Simulation summary

Au adatom on freestanding monolayer 2H-WSe2 under 4% biaxial tensile strain by HSE06 hybrid DFT (remark: such sites, shapes and spins missed their lab check) => height of gold above the surface atomic plane of the 2D layer (charge state 0) 2.39 Å, Bader charge of the Au atom in charge state 0 -0.12 e, total magnetic moment (spin only) in charge state -1 0.0 Bohr magnetons, distance from Au to the nearest Se atom, charge state q = -1 2.95 Å, height of gold above the surface atomic plane of the 2D layer (charge state -1) 2.24 Å, Bader charge of the Au atom in charge state -1 -0.42 e